Simulation summary

formula	symmetry	theory	remark	result
CdPt2Ca2	Immm	r²SCAN + Boltzmann transport	this method missed its lab check	ρ_a(373 K), phonon-limited 11.2 uOhm cm; ρ_ph along the b axis at 373 K 13.3 uOhm cm; phonon-limited electrical resistivity along c at 373 K 17.9 uOhm cm; orientationally averaged phonon-limited resistivity at 373 K 13.6 uOhm cm
WNi4	I4/m	r²SCAN with spin–orbit coupling + Boltzmann transport	the same calculation in r2SCAN missed its lab check	ρ_a(373 K), phonon-limited 47.0 uOhm cm; phonon-limited electrical resistivity along c at 373 K 25.1 uOhm cm; orientationally averaged phonon-limited resistivity at 373 K 36.4 uOhm cm
Rh3Li	Imm2	r²SCAN + Boltzmann transport	this method missed its lab check	ρ_a(373 K), phonon-limited 9.65 uOhm cm; ρ_ph along the b axis at 373 K 23.9 uOhm cm; phonon-limited electrical resistivity along c at 373 K 15.4 uOhm cm; orientationally averaged phonon-limited resistivity at 373 K 14.3 uOhm cm